Simulation summary

When CsRb₂MnO₄ [I4̄] (on the lattice of CsRb2ReO4) is calculated with PBEsol+SOC, the magnetic moment is 0.25 μB/atom.

When NiCo [Pmma] (at 9 GPa) is calculated with PBEsol+SOC, the magnetic moment is 1.16 μB/atom. In experiments on NiCo (Fm-3m) at ambient pressure, the saturation moment per atom is 1.2 μB (extrapolated to 0 K and infinite field, magnetic induction).

When LaCrCl₂F₄ [I4/mmm] (spins alternating (101) planes) is calculated with DFT (PBEsol), the magnetic moment is 0.00 μB/atom.

When Fe₃In₄ [C2/m] is calculated with DFT (r2SCAN), the magnetic moment is 0.00 μB/atom.

When Mn₃Co₃Ni₂ [Immm] (+2% biaxial strain in the (100) plane) is calculated with DFT (PBEsol), the magnetic moment is 1.61 μB/atom.

When W3VSe8 [P-6m2] (+0.8% biaxial strain in the (10-10) plane) is calculated with rev-vdW-DF2, the magnetic moment is 0.07 μB/atom.

When YFeCd₅ [P4/mmm] (+1.6% biaxial strain in the (110) plane) is calculated with HSE12 (remark: not the ground state), the magnetic moment is 0.00 μB/atom.

When BaFeSbO6 [P312] (spins ferromagnetic) is calculated with DFT (LDA), the magnetic moment is 0.33 μB/atom.